Simulation summary

| formula | case | theory | remark | Hf 4f7/2 binding energy (referenced to the vacuum level of the adsorbate-free surface, calibrated to one measured line) [eV] |
|---|---|---|---|---|
| α-cristobalite SiO2(101) with 4.9 single silanols per nm² | Hf atom (in C9H17HfN2; bonded to 2 N and 5 C, and to O of the surface) of the adsorbed product of the step O-H* + HfCp(NMe2)3 → O-Hf(C5H5)(NMe2)2* + HNMe2, coverage 0.61 per nm² | HSE06 ΔSCF on r²SCAN+rVV10 geometries | its lab check passed, but had no case like this; its calibration, in a metal, may not carry over; the product may have lower forms; less sure for a transition metal in a compound | 21.27 |
| clean monoclinic HfO2(-111) slab | surface Hf atom (bonded to 6 O, and to N of the adsorbate; 0.8 Å below the adsorbate-free surface's top heavy atom; one of 2 alike) beside intact adsorbed Hf(NEtMe)4, coverage = 0.76/nm2 | HSE06 ΔSCF on r²SCAN+rVV10 geometries | its lab check passed, but had no case like this; its calibration, in a metal, may not carry over; less sure for a transition metal in a compound | 21.30 |